Simulation summary

Compound  System  Method  Remark  r$_{min}$(B–O) measured from the solute [Å]  Bader charge of the boron solute [e]  Atomic volume of the B solute (Voronoi) [Å3]
B substituting for Si at the metastable form of the coincidence interface of tetragonal MoSi2(110) with O-terminated α-quartz SiO2(0001)  most stable site, one solute atom per 1.59 nm², matched at 9:7 surface cells, rotated by 19°, SiO2 strained by 4.4% and 4%  r2SCAN  an idealized interface, with no sites tried inside the SiO2; the partner has distorted; the clean interface may be only metastable; the host has moments that may be an artifact  1.30  0.79  15.9